N at the Σ9 symmetric tilt GB in bcc Mo with boundary plane (221) and tilt axis [1-10], 1.12 solute atoms per nm² | r2SCAN (remark: this method missed its lab check) | impurity segregation energy at its preferred segregation site, relative to its preferred site in bulk molybdenum (negative if bound) -2.38 eV